When thermal ALD of Rh on Rh(100) from Rh(acac)(CO)2, then B2H6 (doses: 10 Pa for 2 s then 100 Pa for 10 s, with 5 s purges, acac: acetylacetonate) is calculated with a mean-field microkinetic model on optB88-vdW//rev-vdW-DF2 (worse than guessing on published processes) (remark: this model missed its lab check; the model has no sink for the precursor's carbon, so any that stays limits growth; saturation is unsure, as dense layers rebuild the surface; no growth of Rh, with solid B favoured; that may be false, as this functional puts deposition too far uphill), the net Rh growth per cycle (200 °C) is 0.00 atoms/nm², the net Rh growth per cycle (300 °C) is 0.00 atoms/nm² and the net Rh growth per cycle (400 °C) is 0.00 atoms/nm².